{"formula": "Ba7Ga4As9", "sg": "Pmmn", "case": "neutral As vacancy (site 5 of 5), 40-atom cell", "xc": "AM05", "density of states within about 0.4 eV of the Fermi level [states/eV per atom]": 0.106}
{"formula": "Cu4SbAs", "sg": "P4mm", "case": "Ge substitutional on As (Ge_{As}), site fraction 1/4", "xc": "AM05", "density of states within about 0.4 eV of the Fermi level [states/eV per atom]": 0.318}
{"formula": "Mn3Co3AsP2", "sg": "P-62m", "xc": "PBE", "density of states within about 0.4 eV of the Fermi level [states/eV per atom]": 0.607, "spin polarisation near the Fermi level [%]": -32.77, "largest spin moment on one atom [μB]": 2.928, "energy of mixing from MnCoP and MnCoAs in the P-62m structure [meV/atom]": 20.78}
{"formula": "Rh3Si2", "sg": "P-3m1", "xc": "r²SCAN", "density of states within about 0.4 eV of the Fermi level [states/eV per atom]": 0.219}